Formula & Space group & System & Method & Result & measured \\
\hline
SrSi6N8 & Imm2 & - & r2SCAN+rVV10 & ρ 3.49 g/cm³; energy relative to competing phases -2 meV per atom; E_coh 5.97 eV per atom & - \\
monoclinic V2O3 & - & - & r2SCAN+U & ρ 4.91 g/cm³; energy relative to competing phases -47 meV per atom & V2O3 (corundum, R-3c): density 4.87 g/cm³ (given as specific gravity) \\
Pd7Se4 & P21212 & - & r²SCAN & ρ 9.12 g/cm³; energy relative to competing phases -6 meV per atom; E_coh 3.83 eV per atom; total density of states (TDOS) at EF 0.44 per eV per atom & density 9.39 g/cm³ (annealed at 405 C) \\
olivine LiCaAsO4 & - & - & r²SCAN & ρ 3.42 g/cm³; energy relative to competing phases 13 meV per atom; E_coh 4.88 eV per atom & - \\
Hf6CoGa2 & P-62m & - & r²SCAN & ρ 12.28 g/cm³; energy relative to competing phases 11 meV per atom; E_coh 5.79 eV per atom & - \\
BiScSe3 & P21/m & - & rev-vdW-DF2 & ρ 5.96 g/cm³; energy relative to competing phases 39 meV per atom & - \\
Cu2Te & Fm-3m & - & r²SCAN & ρ 7.39 g/cm³; energy relative to competing phases 166 meV per atom; E_coh 3.26 eV per atom & Cu2Te (hexagonal, P6/mmm): density 7.27 g/cm³; Cu2Te (phase not stated): cohesive energy 3.18 eV per atom (heats of formation) \\
RaCoF6 & R-3m & - & r2SCAN+U & ρ 5.77 g/cm³; energy relative to competing phases -90 meV per atom & - \\
CaMg4Au & Pmma & - & r²SCAN & ρ 3.86 g/cm³; energy relative to competing phases 14 meV per atom; E_coh 2.40 eV per atom; total density of states (TDOS) at EF 0.39 per eV per atom & - \\
Mn2Pd3 & I4/mmm & - & r²SCAN & ρ 9.65 g/cm³; energy relative to competing phases 18 meV per atom; E_coh 4.23 eV per atom; total density of states (TDOS) at EF 0.28 per eV per atom & - \\
CaSbO2Cl & P21/m & - & r2SCAN+rVV10 & ρ 4.07 g/cm³; energy relative to competing phases -40 meV per atom; E_coh 4.74 eV per atom & - \\
V3Co3Ga2 & Pn-3m & - & PBEsol & ρ 8.27 g/cm³; energy relative to competing phases 8 meV per atom; total density of states (TDOS) at EF 0.63 per eV per atom & - \\
NaGaZrO4 & Pmc21 & - & r²SCAN & ρ 5.23 g/cm³; energy relative to competing phases 93 meV per atom; E_coh 5.68 eV per atom & - \\
Ni4GeB & P-1 & no spin & r²SCAN & ρ 8.61 g/cm³; E_coh 5.00 eV per atom; total density of states (TDOS) at EF 0.54 per eV per atom & - \\
NdFeO3 & Pnma & - & r2SCAN+U & ρ 6.90 g/cm³; energy relative to competing phases -38 meV per atom & density 6.97 g/cm³ (orthorhombic perovskite, X-ray density) \\
Ag2ZnSnTe4 & I-4 & - & r2SCAN+rVV10 & ρ 5.98 g/cm³; energy relative to competing phases 18 meV per atom; E_coh 2.92 eV per atom & - \\